Simulation summary

LiPb2OsO6 [I4/m]; r2SCAN; free-carrier plasma frequency: 2.13 eV; square root of the mean-square Fermi velocity: 3.23 ×10⁵ m/s; ρ_0λ product: 35.5 ×10⁻¹⁶ Ω m²; min. plasma freq.: 0.94 eV; largest intraband plasma frequency: 2.53 eV; ρ_0λ along the best axis: 25.6 ×10⁻¹⁶ Ω m²
Cd₂HgSe₂S [Cmc2₁]; r2SCAN+rVV10; shear modulus: 13.9 GPa; elastic modulus: 38.4 GPa; Poisson's ratio: 0.39; D_calc: 6.21 g/cm³; K: 56.2 GPa; universal anisotropy index A^U: 0.24
Ga₂RuHf [P2₁/m]; r2SCAN; CIE L*: 76; a* coordinate in CIELAB color space: -1; b* coordinate in CIELAB colour space: 2; CIELAB chroma C*: 2
NiFe [Fd3̄m]; r2SCAN; heat of formation: -0.01 eV per atom
Pb₃I₂O₆Cl₄ [C2/c]; r2SCAN; elastic tensor component C11: 48.4 GPa; elastic tensor component C12: 16.7 GPa; elastic tensor component C13: 14.0 GPa; elastic tensor component C22: 59.6 GPa; elastic tensor component C23: 20.4 GPa; elastic tensor component C33: 49.3 GPa
CdNaK₂Cl₅ [Cmc2₁]; r2SCAN+rVV10; energy above the convex hull: 44 meV per atom; cohesive energy: 3.16 eV per atom; D_calc: 2.72 g/cm³
SrCu2Sn [R-3m]; r2SCAN; density of states at the Fermi energy: 0.27 per eV per atom
La2Ir4CuAs3 [P-4m2]; r2SCAN; average La Bader charge: 1.63 e; average Ir Bader charge: -0.76 e; average Cu Bader charge: 0.12 e; average As Bader charge: -0.11 e
ZnMnSiO5 [P-1]; r2SCAN+U; hole effective mass at 9° from [111]: 2.6 m₀; hole effective mass at 22° from the a axis: 5.3 m₀; hole effective mass at 13° from [11̄1]: 8.3 m₀
La2Pt4Ge3As [P-4m2]; r2SCAN; bandwidth of hyperbolic dispersion: 0.00 eV; mean imaginary dielectric constant ε₂ due to interband transitions at wavelengths of 800 to 2500 nm: 29
Tm2YbS4 [Pnma]; r2SCAN; bulk modulus B: 74 GPa
Ir₁₂RuCo₃ [P4/mmm], 99Ru Mössbauer spectrum; r2SCAN; isomer shift (IS) at the Ru site relative to Ru metal: -0.16 mm/s; quadrupole coupling eQV_zz at the Ru site: -0.02 mm/s
Y6MnSn2S14 [P3]; r2SCAN; volume: 22.1 A^3/atom
FeLiHP₂O₇ [P1̄]; r2SCAN+U shifted to the HSE06 gap; direct absorption onset at α = 1 μm⁻¹: 5.12 eV; theoretical absorption onset relative to the band gap: 0.81 eV; direct absorption onset at α = 10 μm⁻¹: 7.13 eV; α_dir(589 nm): 0.00 per μm; limiting efficiency of a 0.5-micrometre-thick solar cell based on the direct absorption spectrum: 0.0 %
ZnRh₂Mn [P4/mmm]; r2SCAN; bulk resistivity times mean free path along the axis where the product is largest: 15.7 ×10⁻¹⁶ Ω m²
CuTl₂Br₄ [P4/mmm]; r2SCAN+U+rVV10; energy above the convex hull: 43 meV per atom; D_calc: 5.64 g/cm³; ΔH_f (incl. SOC): -0.649 eV per atom
AlSr [R3̄m]; r2SCAN+rVV10; number of 3p electrons per aluminum atom in filled states: 2.8; occupied Al 3p band center relative to the Fermi level: -1.94 eV
Ra₄AsBr₄ [C2/m]; r2SCAN+rVV10; CIE L*: 41; a* coordinate in CIELAB color space: -7; b* coordinate in CIELAB colour space: -5; CIELAB chroma C*: 9
BiZrHfAs [P6̄m2]; r2SCAN; bulk resistivity times mean free path along the axis where the product is largest: 56.9 ×10⁻¹⁶ Ω m²
CuPdMgLa [R3m]; r2SCAN; R(450 nm): 42 %; R(550 nm): 52 %; R(633 nm): 62 %; R(650 nm): 63 %
Ba5SnCl5 [C2/m]; r2SCAN+rVV10; ratio of absorption cross-section to particle volume for a small sphere suspended in water at wavelengths of 400 to 700 nm: 18 μm²/μm³; ratio of absorption cross-section to particle volume for a small sphere suspended in water at wavelengths of 700 to 1350 nm: 10 μm²/μm³
C16H24AgKN4O12 [I4/m]; r2SCAN+rVV10 shifted to the HSE06 gap; refractive index in the long-wavelength limit: 1.70; optical dielectric constant: 2.90; index of refraction at 589 nm: 1.74; optical birefringence (λ → ∞): 0.131; birefringence at 589 nm: 0.128; Abbe number: 23
C₁₆H₁₆O₁₄U [P1̄]; r2SCAN+rVV10; average U Bader charge: 3.09 e; average H Bader charge: 0.44 e; average C Bader charge: 0.41 e; average O Bader charge: -1.19 e
Al₄Au₄Ba₃ [I4̄3m]; r2SCAN; free-carrier plasma frequency: 2.45 eV; square root of the mean-square Fermi velocity: 2.05 ×10⁵ m/s; ρ_0λ product: 20.3 ×10⁻¹⁶ Ω m²